Computed values

formula; symmetry; case; functional; result
tetragonal PtNiSi; P4/nmm; In-for-Si substitution, 1/8 substitution; PBEsol+DMFT; "long-time d-shell moment in the paramagnet (maximum over sites) 0.026 μ_B; largest instantaneous d-shell moment m_inst 0.956 μ_B"
1T-NbSe₂; P3̄m1; Zr-for-Nb substitution, doped with 11.1% zirconium; PBEsol+DMFT; "long-time d-shell moment in the paramagnet (maximum over sites) 0.187 μ_B; largest instantaneous d-shell moment m_inst 1.715 μ_B"
Pt2Ni3; Pm; -; PBEsol+DMFT; "long-time d-shell moment in the paramagnet (maximum over sites) 0.470 μ_B; largest instantaneous d-shell moment m_inst 1.061 μ_B; quasiparticle mass renormalization 2.050"
monoclinic ordered CrIn₂Se₃.₅S₀.₅; Cm; -; PBEsol+DMFT; "long-time d-shell moment in the paramagnet (maximum over sites) 3.635 μ_B; largest instantaneous d-shell moment m_inst 3.809 μ_B"
tetragonal FeNi₆Ag; P4/mmm; -; PBEsol+DMFT; "long-time d-shell moment in the paramagnet (maximum over sites) 2.456 μ_B; largest instantaneous d-shell moment m_inst 2.705 μ_B"
tetragonal Ni₅GeS₂; I4/mmm; free-standing 2D crystal, 2-layer-thick film; PBEsol+DMFT; "long-time d-shell moment in the paramagnet (maximum over sites) 0.110 μ_B; largest instantaneous d-shell moment m_inst 1.037 μ_B; quasiparticle mass renormalization 1.379"
orthorhombic Fe₅Ga; Cmmm; -; PBEsol+DMFT; "long-time d-shell moment in the paramagnet (maximum over sites) 2.233 μ_B; largest instantaneous d-shell moment m_inst 2.567 μ_B"
orthorhombic Ca₃Cu₂O₅; Immm; F-for-O substitution (site 3 of 3), doped with 20% fluorine; PBEsol+DMFT; "long-time d-shell moment in the paramagnet (maximum over sites) 0.000 μ_B; largest instantaneous d-shell moment m_inst 0.262 μ_B"
tetragonal CoNi₂Ga₃; P4/mmm; Pt-for-Co substitution, 1/4 substitution; PBEsol+DMFT; "long-time d-shell moment in the paramagnet (maximum over sites) 0.464 μ_B; largest instantaneous d-shell moment m_inst 1.423 μ_B"
cubic MnRuIrGe; F4̄3m; -; PBEsol+DMFT; "long-time d-shell moment in the paramagnet (maximum over sites) 3.590 μ_B; largest instantaneous d-shell moment m_inst 3.747 μ_B"
rutile IrO₂; -; Co-for-Ir substitution, doped with 12.5% cobalt; PBEsol+DMFT; "long-time d-shell moment in the paramagnet (maximum over sites) 0.182 μ_B; largest instantaneous d-shell moment m_inst 1.204 μ_B"
monoclinic Co₂Pt₅Ni₃(1 0 0) slab; C2/m; d_slab = 4.1 Å; PBEsol+DMFT; "long-time d-shell moment in the paramagnet (maximum over sites) 1.817 μ_B; largest instantaneous d-shell moment m_inst 2.005 μ_B"